Calculated properties

DFT-r2SCAN gives a nearest-neighbor F$_\text{O}$–N$_\text{O}$ pair in bixbyite diindium trioxide (Ia$\bar{3}$, #206) (in the q = 0 charge state) (remark: such values missed their lab check) a ΔE$_{B}$(O 1s) w.r.t. perfect bulk (initial-state approx., 1 atom, 4.0 Å from defect center) of 0.23 eV and a ΔE$_{B}$(O 1s) w.r.t. perfect bulk (initial-state approx., 1 atom, 4.3 Å from defect center) of -0.14 eV.

DFT-r2SCAN predicts that a Cu$_\text{Hf}$ center in HfZrO$_{4}$ (hafnium zirconate) (Pc, #7) (-3 charge state, polar o-phase, Hf and Zr ordered on alternate (001) planes) (remark: such values missed their lab check) has an O 1s binding energy shift from the defect-free crystal in the initial-state approximation, for one atom 1.9 Å from the defect centre (lower value of 2 site types at this distance) of -0.57 eV, an initial-state ΔE$_{B}$(O 1s) w.r.t. perfect crystal (one atom at r = 1.9 Å from defect center, higher-valued of 2 site types at this r) of -0.31 eV, a ΔE$_{B}$(O 1s) w.r.t. perfect bulk (initial-state approx., 1 atom, 2.1 Å from defect center) of -0.60 eV, a ΔE$_{B}$(O 1s) w.r.t. perfect bulk (initial-state approx., 1 atom, 2.5 Å from defect center) of -0.94 eV, a ΔE$_{B}$(O 1s) w.r.t. perfect bulk (initial-state approx., 1 atom, 2.7 Å from defect center) of -0.91 eV and a ΔE$_{B}$(O 1s) w.r.t. perfect bulk (initial-state approx., 1 atom, 2.9 Å from defect center) of -0.37 eV.

DFT-r2SCAN predicts that a nearest-neighbor N$_\text{O}$–Si$_\text{Zr}$ pair in monoclinic zirconium(IV) oxide (P2$_{1}$/c, #14) (q = -1, 4-fold coordinated O site, host O–Zr bond lengths 2.15–2.27 Å) (remark: such values missed their lab check) has a ΔE$_{B}$(O 1s) w.r.t. perfect bulk (initial-state approx., 1 atom, 3.2 Å from defect center) of -0.78 eV, a ΔE$_{B}$(O 1s) w.r.t. perfect bulk (initial-state approx., 1 atom, 3.4 Å from defect center) of -0.11 eV, a ΔE$_{B}$(O 1s) w.r.t. perfect bulk (initial-state approx., 1 atom, 3.6 Å from defect center) of -0.29 eV, a ΔE$_{B}$(O 1s) w.r.t. perfect bulk (initial-state approx., 1 atom, 3.9 Å from defect center) of -0.20 eV, a ΔE$_{B}$(O 1s) w.r.t. perfect bulk (initial-state approx., 1 atom, 4.8 Å from defect center) of -0.37 eV and a ΔE$_{B}$(O 1s) w.r.t. perfect bulk (initial-state approx., 1 atom, 5.1 Å from defect center) of -0.35 eV.

DFT-r2SCAN predicts that an As$_\text{Hf}$ center in monoclinic hafnium(IV) oxide (in the q = -1 charge state) (remark: such values missed their lab check) has an O 1s binding energy shift from the defect-free crystal in the initial-state approximation, for one atom 1.8 Å from the defect centre (lower value of 2 site types at this distance) of 0.40 eV, an initial-state ΔE$_{B}$(O 1s) w.r.t. perfect crystal (one atom at r = 1.8 Å from defect center, higher-valued of 2 site types at this r) of 0.51 eV, a ΔE$_{B}$(O 1s) w.r.t. perfect bulk (initial-state approx., 1 atom, 1.9 Å from defect center) of 0.51 eV, an O 1s E$_{B}$(defective) − E$_{B}$(pristine), initial state only, single atom, 3rd highest value of 3 kinds of site at 2.6 Å from the defect centre of -0.78 eV, an O 1s BE shift vs. defect-free bulk in the initial-state approximation (single atom 2.6 Å from the defect centre, 2nd highest in value of 3 environments at this distance) of -0.67 eV and an O 1s binding energy shift from the defect-free crystal in the initial-state approximation, for one atom 2.6 Å from the defect centre (highest value of 3 site types at this distance) of -0.60 eV.